First-principles data

- gas-phase reaction GaH2Br → GaH2 + Br: PBE0-D3(BJ) r(Ga-Br), leaving ligand, reactant geometry 2.284 Å, total WMBO to the leaving ligand 1.08, relaxed force constant of the breaking bond 199 N/m, total Bader charge of the departing ligand in the reactant complex -0.55 e, De (frozen fragment geometries) 409 kJ mol⁻¹
- Si(100)-(2×1) slab fully Cl-capped at the dimers, one Cl per dimer atom, etch step (*Si)2(*SiCl)Si• + BCl3(g) → (*Si)2(*SiCl)SiCl + BCl2(g) (the dangling bond taking Cl from BCl3), lateral cell area of 1.18 nm²: r2SCAN+rVV10 new Si–Cl bond length in the product 2.06 Å
- amorphous indium-zinc oxide (1:3 In:Zn), O atom (bonded to 4 Zn; to 1 In and 3 Zn without the defect; 3.88 Å from the defect) at an O vacancy (charge +2; the missing O was bonded to 1 In and 3 Zn; nearest metals Zn at 2.0 Å, Zn at 2.3 Å, In at 2.6 Å, Zn at 2.7 Å and Zn at 3.3 Å): r²SCAN (remark: not checked against measurements; a learned potential made the glass; without the cell's charged background, about 0.2 eV higher per unit of positive charge; with the core hole its sign may differ) initial-state contribution to the O 1s binding energy shift from the average over O atoms in the defect-free film 0.59 eV, defect-induced initial-state shift in the O 1s binding energy of the same atom 0.43 eV
- aqueous reaction HF + H8O6Si4 (SMILES O[Si]1(O)O[SiH2]O[SiH2]O[SiH2]O1) → SiF(OH)2(OSiH2OSiH2OSiH2OH), 1 mol dm⁻³ in pure water, undissociated forms, no explicit solvent: DLPNO-CCSD(T)/CBS//B3LYP-D4 plus ωB97M-V/SMD solvation (remark: checked against only a few measurements; the continuum hydrates HF too weakly) free-energy change ΔG from reactants to products at 25 °C -1.9 kJ mol⁻¹
- In-Ga-Zn oxide (amorphous, 2:2:1 metal atomic ratio), O atom (bonded to 4 In at 2.10 to 2.65 Å), defect-free, melt-quenched sample 7: HSE06 on r2SCAN geometries (remark: such values missed their lab check; a learned potential made the glass) electric quadrupole coupling constant C_Q of the O-17 nucleus 3.56 MHz
- gallium(III) nitride, ruthenium at an interstitial site, total magnetization (μB): 1 for q = +1, 0 for q = 0, metastable minimum for q = +1: HSE06 (remark: one charge is never the lowest (negative U); the spin is unsure; such barriers missed their lab check, and real ones can be far lower) classical activation energy for electron capture at charge +1, from the CC diagram 0.06 eV, Marcus activation energy for electron capture by the defect in charge state +1 0.06 eV, Eb,p (classical, CC diagram, q = 0 before capture) 2.01 eV, hole capture barrier from Marcus theory (initial charge state 0) 1.62 eV
- thermal Rh ALD on Rh(111) using sequential pulses of Rh(EtCp)(chd), O3 and H2, doses: 10 Pa for 2 s then 100 Pa for 10 s then 100 Pa for 10 s, with 5 s purges, chd: 1,3-cyclohexadiene: a mean-field microkinetic model on rev-vdW-DF2 (worse than guessing on published processes) (remark: this model missed its lab check; the model has no sink for the precursor's carbon, so any that stays limits growth; no sign that the precursor is stable; the precursor may go on decomposing, so the real window may end far lower; the film may be impure) upper temperature limit of the ALD window (scanned from 50 to 400 °C) 400 °C
- α-quartz SiO2(0001) with 9.7 geminal silanols per nm², etch step (*O)2SiCl2 + Cl2(g) → (*O)SiCl3 + *OCl (Cl2 breaking the Si-O back bond), 1.44 nm² cell: HSE06-D3(BJ)//r2SCAN+rVV10 (remark: r2SCAN+rVV10 missed its lab check on barriers; a lower path may exist) Ea (from the adsorbed state) 2.89 eV, E(TS) − E(separated reactants) 2.63 eV, Ea,rev 0.41 eV, largest energy rise from any state to a later one on the reaction profile (overall barrier) 2.89 eV
- hydroxylated m-HfO2(-111) slab with 2.3 singly coordinated and 2.3 bridge-bonded OH groups per nm² of surface, surface O atom (bonded to 2 Hf, and to Ti of the adsorbate; 0.6 Å below the adsorbate-free surface's top heavy atom) beside intact adsorbed TiCl4, areal coverage of 0.76 per square nanometer: r2SCAN+rVV10 (remark: a bond of the surface opens) minimum bond distance r_min(O–Hf) 2.17 Å, longest O–Hf bond length 2.31 Å, O–Ti bond length to the adsorbate 1.75 Å
- In-Ga-Zn oxide (amorphous, 3:1:2 metal atomic ratio), Zn atom (bonded to 4 O; 3.55 Å from the defect) at interstitial H (charge +1; as a hydroxyl; nearest metals In at 2.6 Å, In at 2.7 Å, In at 2.8 Å, Ga at 2.8 Å and In at 2.9 Å): r²SCAN (remark: not checked against measurements; a learned potential made the glass; without the cell's charged background, about 0.2 eV higher per unit of positive charge; with the core hole its sign may differ) initial-state contribution to the Zn 1s binding energy shift from the average over Zn atoms in the defect-free film 0.26 eV, defect-induced initial-state shift in the Zn 1s binding energy of the same atom 0.04 eV
- F_Cu defect 1.0 Å beneath the Al-terminated (001) surface of θ-CuAl2, F shifts off the site during geometry optimization: rev-vdW-DF2 vertical offset of F above the highest atoms of the clean substrate 0.93 Å, F displacement from the ideal lattice site 2.21 Å, nearest F–Al separation 1.87 Å, q_Bader(F) -0.99 e, maximum displacement of the host atoms 0.37 Å
- post-reaction complex of the gas-phase protolysis Ir(CH2CHCH2)(CO)3 + N2H4 → Ir(NH2NH)(CO)3 + CH3CHCH2, 2S+1 = 1: ωB97X-D3(BJ) r(Ir–C) of the scissile bond 2.15 Å, bond order (Mayer) of the Ir–C bond broken on going from reactants to products 1.25, r(H–N) of the scissile bond 2.37 Å, bond order (Mayer) of the H–N bond broken on going from reactants to products 0.00, iridium–nitrogen distance for the bond that the reaction forms 2.08 Å, iridium-nitrogen bond order from Mayer analysis for the bond that the reaction forms 0.73
- gas-phase dissociation PH2Et⁺ → PH2 + C2H5⁺: ωB97M-V//ωB97X-D3(BJ) (remark: not checked against measurements) dissociation energy at 0 K 2.14 eV
- isolated Ir adatom on O-covered W(110) (0.5 ML O in threefold hollows, 2×1 structure): rev-vdW-DF2 (remark: the same calculation in r2SCAN+rVV10 missed its lab check on barriers) adatom migration barrier for hopping in the most favourable direction 1.178 eV, hopping barrier in the direction with the second-lowest diffusion barrier 2.428 eV
- gaseous AgCl(CO)⁻, doublet, anion of: carbonylchlorosilver: ωB97X-D3(BJ) Ag Hirshfeld charge 0.09 e, Cl Hirshfeld charge -0.57 e, total Hirshfeld charge of the carbon monoxide ligand -0.51 e, Hirshfeld spin population on the Ag atom 0.23, Hirshfeld spin population on the Cl atom 0.03, sum of Hirshfeld spin populations on C and O of the carbonyl ligand 0.74
- MoO* → Mo* + O* on Mo(110): harmonic transition-state theory on r2SCAN+rVV10//rev-vdW-DF2 (remark: the same calculation in rev-vdW-DF2 missed its lab check on barriers) decadic logarithm of the forward rate coefficient in s⁻¹ at 200 °C 10.1, decadic logarithm of the forward rate coefficient in s⁻¹ at 300 °C 10.5, decadic logarithm of the forward rate coefficient in s⁻¹ at 400 °C 10.8, log10 of the backward rate constant in site⁻¹ s⁻¹ at 300 °C and unit coverages 6.5
- Ru(0001)-(2×2) with 0.25 ML of O in hcp sites, C atom (bonded to 2 H and C, and to Ru of the surface; one of 2 alike) of intact adsorbed C2H4, areal coverage of 0.99 per square nanometer: r2SCAN ΔSCF on r2SCAN+rVV10 geometries (remark: not checked against measurements) C 1s core-level shift (CLS) referenced to C with 2 H and one C as neighbors in the free C2H4 molecule, with the surface's pre-adsorption work function added -2.13 eV, initial-state C 1s CLS vs C bonded to 2 H and C in C2H4(g), with the adsorbate-free surface work function Φ added 1.33 eV, final-state contribution to the C 1s core-level shift relative to C bonded to 2 H and C in gas-phase C2H4 after adding the work function of the adsorbate-free surface -3.46 eV
- amorphous InGaZnO4, Zn atom (bonded to 4 O; 2.59 Å from the defect) at interstitial H (charge -1; as a hydroxyl; nearest metals In at 2.6 Å, Zn at 2.6 Å, Ga at 2.7 Å, Ga at 2.8 Å and In at 3.0 Å): r²SCAN (remark: not checked against measurements; a learned potential made the glass; metals trap two of the electrons, and in HSE06 such forms are almost never as stable as charge +1; includes a lasting rearrangement of the glass; without the cell's charged background, about 0.2 eV higher per unit of positive charge; with the core hole its sign may differ) initial-state contribution to the Zn 1s binding energy shift from the average over Zn atoms in the defect-free film -0.48 eV, defect-induced initial-state shift in the Zn 1s binding energy of the same atom -0.19 eV
- free-standing (111) slab of cubic (Fm-3m) ZrO2 with 2 cation layers, symmetry-restricted, without adsorbates: one-shot HSE06 on r2SCAN+rVV10 orbitals and geometries (remark: not checked against measurements; keeps its phase only while its symmetry is held; the k-mesh can miss a band edge) electron affinity measured from the bulk EC to the mean of the two surface vacuum levels 2.65 eV
- beta-silicon carbide, substitutional antimony on the silicon site, under the most favourable growth conditions for the dopant, Δμ_Sb = 0 eV and Δμ_Si = -0.59 eV relative to the elemental phases: r2SCAN with HSE06 band edges + a hydrogenic model with r2SCAN's band mass (remark: not checked against measurements) E_form at the VBM (q = 0) 3.60 eV
- an extra Co atom in amorphous GeSe2, charge +1, mean over cells: r²SCAN (remark: a learned potential made the glass) Bader charge of Co at the transition state of migration 0.60 e, total magnetization at the diffusion saddle point 2 μ_B, nearest-neighbour distance of Co at the migration saddle point 2.37 Å, strain energy of the amorphous host at the migration saddle point 0.45 eV
- α-AlF3(11-20), reaction Al(CH3)* + 2 F* → Al vacancy + AlF2(CH3)(g) at a top Al atom (originally bonded to 5 F), 1.39 nm² cell: rev-vdW-DF2//r2SCAN+rVV10 (remark: not checked against measurements) etch product desorption energy 3.44 eV
- perovskite-type BaZrO3, (111) epitaxial film at a biaxial misfit strain of +2%, R-3c phase: PBEsol (remark: not checked against measurements) wavenumber of the lowest-lying optic mode at the Brillouin-zone centre (20-atom cell, no LO–TO splitting) 49 cm^-1, highest Γ-point optical phonon frequency (20-atom cell, without LO-TO splitting) 760 cm^-1
- aluminum oxide, O recoil, corundum phase, 190 atoms, 0 K, one run, recoil atom 4-fold coordinated by Al, initial kinetic energy 35.7 eV, directed ≈3° from antiparallel to the vector to one coordinating atom, 45° from the vector to another and 60° from the c direction, along a line passing 1.0 Å from the O atom 4.5 Å in front: r2SCAN molecular dynamics excess potential energy over the defect-free crystal at t = 2.71 fs 3.14 eV, excess potential energy over the defect-free crystal at t = 3.81 fs 5.93 eV, excess potential energy over the defect-free crystal at t = 5.52 fs 10.90 eV, excess potential energy over the defect-free crystal at t = 8.69 fs 16.01 eV, excess potential energy over the defect-free crystal at t = 12.51 fs 15.55 eV, excess potential energy over the defect-free crystal at t = 18.45 fs 17.64 eV
- N_O defect in a-In-Ga-Zn-O with a cation ratio of In:Ga:Zn = 1:2:1, O site, original bond lengths 1.86 Å (Ga), 2.06 Å (In), 2.16 Å (In): HISS (remark: a learned potential made the glass; not checked against measurements, and a related check on crystals missed; a single hole may be bound too weakly; one site in one model; may include the glass's own relaxation) donor level (0/+) below Ec 1.75 eV, acceptor level (-/0) below Ec 0.95 eV, donor level (0/+) above Ev 1.88 eV, acceptor level (-/0) above Ev 2.68 eV
- the gas-phase reaction SiMe3(NMe2) + H2O → SiMe3(OH) + HNMe2: PBE0-D3(BJ) (remark: not checked against measurements; the barrier from the reactants' complex may be much higher) Δ‡H (one step, 298 K, from separated reactants) 76.0 kJ mol⁻¹, activation entropy at 298 K and 1 bar for a single step, relative to separated reactants -161 J/(mol K)
- polar orthorhombic (Pca21) Hf0.5Zr0.5O2 with Ca on 3.12% of the cation sites and compensating vacancies on 1.56% of the O sites, clamped to the polar phase's (111) plane at +1% biaxial strain, in its own lowest orientation, one quasi-random Zr16Hf15CaO63 cell: HSE06 on r2SCAN+rVV10 geometries (remark: not checked against measurements) offset of the highest occupied level from that of the polar Pca2_1 film, aligned at the anions 0.00 eV, conduction band minimum relative to that of the polar Pca21 film (aligned at the anions) 0.00 eV
- sinoite (disilicon dinitride oxide), substitutional arsenic on the oxygen site: DD-RSH-CAM (remark: a further charge may be stable; this method missed its lab check) maximum stable charge state 3 e, lowest thermodynamically stable charge state -1 e
- short-circuited Ag(001)/PbZr0.5Ti0.5O3(001)/Ag(001) capacitor with a tetragonal P4mm film, 17 cation planes thick, ending in (Zr,Ti)O2, ordered alloy, fcc Ag strained to fit the film, abrupt single-domain model: LDA on r2SCAN+rVV10 geometries (remark: the same calculation in r2SCAN+rVV10 missed its lab check; sensitive to the k-mesh; a band edge is near the Fermi level in r2SCAN+rVV10, so carriers may spill into the film; includes any change in the interface's bonding) Φn(P away from electrode) − Φn(P toward electrode) 1.51 eV
- Ru(0001)/TaN(111)/Ru(0001) junction with an 11-atomic-plane, Ta-terminated rock-salt TaN spacer between hcp Ru electrodes, layers given from bottom to top, coincidence supercell of 4:3:4 surface cells, strain ≤ 0.3%, close-packed directions rotated by 30° then 30° from one crystal to the next: r²SCAN (remark: an idealized interface) interface spacing between TaN and the top Ru 2.21 Å, shortest N-Ru distance across the top TaN/Ru interface 3.63 Å, shortest Ta-Ru distance across the top TaN/Ru interface 2.45 Å
- gaseous GeClI2⁺, singlet, cation of: chlorodiiodogermyl radical: ωB97X-D3(BJ) harmonic frequency ω_1 (of 6 modes, lowest first) 74 cm^-1, harmonic frequency ω_2 (of 6 modes, lowest first) 116 cm^-1, harmonic frequency ω_3 (of 6 modes, lowest first) 118 cm^-1, harmonic frequency ω_4 (of 6 modes, lowest first) 235 cm^-1, harmonic frequency ω_5 (of 6 modes, lowest first) 367 cm^-1, harmonic frequency ω_6 (of 6 modes, lowest first) 513 cm^-1
- gaseous Fe(CO)3(CNMe)⁺, doublet, cation of: tricarbonyl(methyl isocyanide)iron: PBE0-D3(BJ)//ωB97X-D3(BJ) (remark: a ground state's spin is unsure) electronic spin-state splitting E_quartet − E_doublet 0.16 eV